Calculated properties

Calculations on La3Au2Sn4 (C2/m) with PET-OMAD-S (machine-learned potential) yield a formation energy of -0.8 eV/atom.

Calculations on C4H6N4O3S2 (P-1, no. 2) with r2SCAN+D3(BJ)-ATM (remark: doubtful) yield a hole mass (harmonic mean over directions) of 6.186 m_e.

With r2SCAN, we obtain for ordered Ba0.25Sr0.25Ca0.5S2 (P422, no. 89) (remark: doubtful: two programs disagree under PBEsol) a mean electron effective mass of 0.61 m_e.

Calculations on ordered LaYO2I1.5Br0.5 (I4mm, no. 107) with OFR2 yield a calculated band gap of 3.6 eV.

With r2SCAN, we obtain for CaIn2Ir2 (I4/mmm, no. 139) (+3% uniaxial strain along [001], other dimensions held) (remark: doubtful) an energy relative to the unstrained cell of 10.58 meV/atom.

Calculations on Cu5Nb8Ru3 (P4mm, no. 99) with MACE-MPA-0 (machine-learned potential) yield an elastic constant C44 of 56.82 GPa, a Poisson's ratio (Hill average) of 0.412, a longitudinal speed of sound in a polycrystal of 4.649 km/s, a transverse speed of sound in a polycrystal of 1.798 km/s and an elastic Debye temperature of 243.0 K.

With r2SCAN, we obtain for C3Ge4Si6Sn (Imm2, no. 44) a density of states within about 0.4 eV of the Fermi level of 0.118 states/eV per atom.

Calculations on Al2Pt3Cu2 (R3m) with PET-OMat-S (machine-learned potential) yield a lowest optical phonon at the zone centre (negative if imaginary) of 38.03 cm⁻¹.

With BEEF-vdW, we obtain for Hf3Ni3Ge2Si (P-62m) a density of states within about 0.2 eV of the Fermi level of 0.500 states/eV per atom.

With vdW-DF-cx, we obtain for Co4Rh (I4/m) a density of states within about 0.2 eV of the Fermi level of 1.312 states/eV per atom, a spin polarisation near the Fermi level of -57.46 % and a largest spin moment on one atom of 1.715 μB.

Calculations on α-Bi2O3 (P21/c, no. 14) (-1% uniaxial strain along [100]) with r2SCAN yield a longest distance from Bi to its first shell of neighbours of 2.782 Å and a mean transverse strain of 0.439 %.

With PBEsol, we obtain for ordered Hf0.5Ti0.5As0.5P0.5 (P63mc, no. 186) a bulk modulus of 142 GPa.

Calculations on SnZr3 (Cmcm, no. 63) with PET-MAD-S 1.6 (machine-learned potential) yield a formation energy of -0.4 eV/atom.

Calculations on ILiO2 (C2/c, no. 15) with PBEsol yield a lowest optical phonon at the zone centre (negative if imaginary) of -135.1 cm⁻¹, an onset of strong absorption (10 per μm) of 1.712 eV, a reflectance at 589 nm of 35.50 %, a refractive index at 589 nm of 3.556, an extinction coefficient at 589 nm of 1.137 and a refractive index at 193 nm of 1.461.

Calculations on CsRbH2Cl4 (I422) with MACE-MPA-0 (machine-learned potential) yield an elastic constant C44 of 2.40 GPa and a Poisson's ratio (Hill average) of 0.390.

With r2SCAN, we obtain for NPbScTi (P63mc, no. 186) (remark: doubtful) an energy relative to the P-3m1 order with 0% unlike pairs of 14.61 meV/atom.

With PBEsol, we obtain for Co3Pu (R-3m, no. 166) (remark: doubtful) a volume of 13 Å³/atom.

Calculations on Al2MgO6Sn (P-3m1, no. 164) with vdW-DF-C09 (remark: doubtful: the gap is so narrow that the bands may be crossed or inverted) yield a calculated smallest direct gap of 0.037 eV.

Calculations on LaNi (Cmcm, no. 63) (+2% biaxial strain in the (001) plane) with v2-sregTM yield a density of states within about 0.2 eV of the Fermi level of 0.911 states/eV per atom and a mean Fermi velocity of 3.650 10⁵ m/s.

With PBEsol, we obtain for Ca2Al3Ga5 (Pm) a volume of 20 Å³/atom.

Calculations on Ge2H6O2Se (Cmcm, no. 63) (on the lattice of Ge2H6O2S) with HSE03 (remark: doubtful) yield a mean electron effective mass of 0.83 m_e.

With BEEF-vdW, we obtain for ordered SnTe0.5Se0.5 (P-6m2, no. 187) a density of states within about 0.2 eV of the Fermi level of 0.122 states/eV per atom.

With MACE-MPA-0 (machine-learned potential), we obtain for CoPdS2 (P-6m2, no. 187) (remark: without LO-TO splitting) a highest zone-center phonon frequency of 408 cm-1.

Calculations on PbS2Sn (Amm2, no. 38) (+2% biaxial strain in the (001) plane, other dimensions held) with HISS (remark: doubtful: the k-points may have missed a band edge, or a crossing of bands) yield a mean electron effective mass of 0.22 m_e.